## hydroxylated α-Al₂O₃(0001) (15.3 bridging OH/nm²), Al atom (in C6H14AlO2; bonded to 2 O, and to 3 O of the surface) of the adsorbed product of the step O-H* + Al(OiPr)3 → O-Al(OiPr)2* + iPrOH, surface coverage 0.73 nm⁻²
r2SCAN+rVV10 results
remark: the product may have lower forms
interatomic distance between bonded Al and O atoms: 1.80 Å
shortest Al–O bond length to the surface: 1.73 Å
longest Al–O bond length to the surface: 2.00 Å
z − z(top heavy atom of the adsorbate-free surface): 1.0 Å

## monoclinic ZrO2 (P21/c), F on O's site next to interstitial F, charge -1, spin 1/2, on the O site with 3 Zr at a mean 2.09 Å, about C1 symmetry, nucleus: Zr with 6 O at 2.03 to 2.30 Å and 1 F at 2.34 Å, 3.42 Å from the atom with the most spin
r2SCAN on HSE06 geometries results
remark: not checked against measurements
⁹¹Zr quadrupole coupling constant C_Q: -42.0 MHz

## zincite (zinc oxide), Ni at an interstitial site, q = +2, 2 unpaired spins
r²SCAN results
nickel–oxygen distance for the 3 closest oxygen neighbors: 2.06 Å
radial force constant k_r between Ni and each of its 3 nearest O neighbours: 3.9 eV/Å²
Ni–O distance (4th to 6th nearest O atoms): 2.23 Å
radial spring constant between nickel and the 4th to 6th closest oxygen atoms: 0.5 eV/Å²
nickel–zinc distance for the 3 closest zinc neighbors: 2.38 Å
radial force constant k_r between Ni and each of its 3 nearest Zn neighbours: 6.2 eV/Å²

## N₂H₄* → 2 NH₂* on Cl-precovered Rh(211) (5.6 Cl/nm²), slab cell with a surface area of 1.07 nm²
rev-vdW-DF2 results
TS bond distance of the cleaving N–N bond: 2.57 Å
magnitude of the TS imaginary frequency with the slab atoms held fixed: 99 1/cm
net Bader charge on the adsorbate in the activated complex: -0.18 e
zero-point vibrational energy correction to the forward reaction barrier: -0.21 eV

## reaction Ti(N(CH3)2)3(Cp)* → Ti(N(CH3)2)3* + (Cp)* on Si-terminated C49-TiSi2(021) (axes a < c < b)
optB88-vdW//rev-vdW-DF2 results
remark: this method puts whole depositions too far uphill
reaction energy with each species adsorbed separately: -0.50 eV

## the reaction AlFI* → AlI* + F* on Al-terminated D023-ZrAl3(110)
harmonic transition-state theory on r2SCAN+rVV10//rev-vdW-DF2 results
remark: the same calculation in rev-vdW-DF2 missed its lab check on barriers
base-10 logarithm of the forward reaction rate constant in s⁻¹ at 200 °C: 7.1
base-10 logarithm of the forward reaction rate constant in s⁻¹ at 300 °C: 8.1
base-10 logarithm of the forward reaction rate constant in s⁻¹ at 400 °C: 8.9
300 °C reverse rate constant per site at unit coverages, log10(k/s⁻¹): 9.6

## a single Cu adatom on bare IrO2(110), unreacted with the surface
r2SCAN+rVV10 results
remark: this method missed its lab check; may include a change of the surface itself; the thin slab distorts
single-atom adsorption strength relative to the gas-phase atom (higher = more strongly bound): 3.34 eV

## tungsten disilicide (WSi₂) (I4/mmm, no. 139), interstitial P diffusion, kick-out path with P replacing lattice Si, fastest axis [001], PH₃ and H₂ partial pressures of 1 bar each, dilute limit, compound formation neglected
r2SCAN+rVV10 + harmonic transition-state theory on rescaled r2SCAN geometries and vibrations results
remark: not checked against measurements; reaching this path from the most stable site may cost more
log10 permeability in atoms/(m·s) at 100 °C: -80.0
log10 permeability in atoms/(m·s) at 400 °C: -33.8
log10 permeability in atoms/(m·s) at 800 °C: -12.2

## ferroelectric orthorhombic hafnium oxide, pair made of an O vacancy defect and Y incorporated on the Hf sublattice, charge 0, spin 1/2, on the O site with 3 Hf at a mean 2.10 Å, about C1 symmetry, nucleus: Y with 7 O at 2.21 to 3.01 Å, part of the defect, 3.79 Å from the atom with the most spin
PBEsol on HSE06 geometries results
remark: the electron may be partly the host's own
N↑ − N↓ in the atom's Voronoi cell: 0.197 electrons

## amorphous ternary oxide containing gallium and zinc in a mole ratio of 1 to 5, O atom (bonded to 4 Zn; 3.58 Å from the defect) at interstitial H (charge +1; as a hydroxyl; nearest metals Zn at 2.5 Å, Zn at 2.5 Å, Ga at 2.7 Å, Zn at 2.9 Å and Zn at 3.3 Å)
r²SCAN results
remark: not checked against measurements; a learned potential made the glass; without the cell's charged background, about 0.2 eV higher per unit of positive charge; with the core hole its sign may differ
ΔE_B(O 1s, initial state) with respect to the pristine-film O average: 0.29 eV
initial-state O 1s core-level shift (CLS) from the same atom's binding energy in the pristine structure: 0.01 eV

## aqueous cleavage of the Si-O bond of Si(OH)3-OAs(OH)2 (a cluster model of arsenic-doped oxide) by two HF, associative reaction path, 1 M etchant as a preformed complex, 3 added explicit waters
LC-ωPBE-D3(BJ)/SMD//B3LYP-D4 results
remark: this method missed its lab check
ΔG of the reactant complex vs. separated reactants (25 °C): 17.4 kJ mol⁻¹
Gibbs free energy change at 25 °C from the separated reactants to transition state 1 (Si-F bond-forming step): 57.7 kJ mol⁻¹
Gibbs free energy of the first intermediate (adduct) relative to the separated reactants at 25 °C: 28.1 kJ mol⁻¹
G_rel of the 2nd TS (2 H transfers, T = 25 °C, zero at isolated reactants): 46.8 kJ mol⁻¹
ΔG of the second intermediate vs. separated reactants (adduct, 25 °C): 39.0 kJ mol⁻¹
ΔG‡ for Si-O bond cleavage via TS3 measured from the separated reactants at 25 °C: 41.3 kJ mol⁻¹

## zinc-doped Hf₀.₅Zr₀.₅O₂, antipolar orthorhombic phase (Pbca), 3.12% of cation sites doped, 1.56% of oxygen sites vacant as compensation, on a (001) polar-phase template at +2% epitaxial strain, in its own energetically favored orientation, one Zr₁₆Hf₁₅ZnO₆₃ quasirandom configuration
r2SCAN+rVV10 results
remark: not checked against measurements
shortest pseudocubic lattice parameter: 4.937 Å
intermediate pseudocubic lattice constant: 5.139 Å
longest pseudocubic axis: 5.348 Å